DFT results

compound & symmetry & case & theory & result \\
\hline
KRh2P2 & I4/mmm & - & DFT-PBEsol & density of states within about 0.2 eV of the Fermi level 0.297 states/eV per atom; Drude plasma energy (mean over directions) 3.508 eV; Drude plasma energy (in the basal plane) 4.194 eV; Drude plasma energy (along c) 1.322 eV; resistivity times mean free path, ρλ (mean over directions) 23.38 10⁻¹⁶ Ω m²; resistivity times mean free path, ρλ (in the basal plane) 16.32 10⁻¹⁶ Ω m² \\
ZrAl2 & P6/mmm & - & HISS & density of states within about 0.2 eV of the Fermi level 0.300 states/eV per atom \\
ZrRuNiZn & Pmmm, no. 47 & - & DFT (r2SCAN) & density of states within about 0.2 eV of the Fermi level 0.199 states/eV per atom; mean Fermi velocity 4.607 10⁵ m/s; Drude plasma energy (mean over directions) 2.942 eV; resistivity times mean free path, ρλ (mean over directions) 31.06 10⁻¹⁶ Ω m² \\
Cd4SnS3Se2 & Imm2, no. 44 & - & hybrid DFT (HSE06) & density of states within about 0.2 eV of the Fermi level 0.080 states/eV per atom \\
ordered Ti1.5Zr1.5Au & R32, no. 155 & - & DFT-PBEsol & density of states within about 0.2 eV of the Fermi level 0.991 states/eV per atom; shear modulus (Hill average) 66.88 GPa; Young's modulus (Hill average) 172.8 GPa; elastic constant C11 225.1 GPa; elastic constant C12 93.88 GPa; elastic constant C13 99.22 GPa \\
TiRhAl2 & P-6m2, no. 187 & - & WC & density of states within about 0.2 eV of the Fermi level 0.833 states/eV per atom; mean Fermi velocity 3.241 10⁵ m/s \\
PtAuGa & P63/mmc, no. 194 & - & rev-vdW-DF2 & density of states within about 0.2 eV of the Fermi level 0.345 states/eV per atom \\
Heusler TiCo2Ga & - & - & DFT (r2SCAN) & density of states within about 0.2 eV of the Fermi level 0.338 states/eV per atom; mean Fermi velocity 3.947 10⁵ m/s; spin polarisation near the Fermi level 77.68 %; largest spin moment on one atom 0.813 μB \\
C16 Zr2Ni & I4/mcm, no. 140 & - & WC & density of states within about 0.2 eV of the Fermi level 1.066 states/eV per atom \\
Nb3CoAl3Si2 & P-62m & - & DFT (r2SCAN) & density of states within about 0.2 eV of the Fermi level 0.436 states/eV per atom \\
D1a WNi4 & - & uniaxial strain ∥ [110]: +2.4%, transverse dimensions constant & r2SCAN+SOC & density of states within about 0.2 eV of the Fermi level 0.875 states/eV per atom \\
full-Heusler TiRu2Ge & - & sheared by +5.4% between the [110] and [001] axes & optB88-vdW & density of states within about 0.2 eV of the Fermi level 0.074 states/eV per atom; energy relative to the unstrained cell 13.56 meV/atom; shear stress 5.739 GPa \\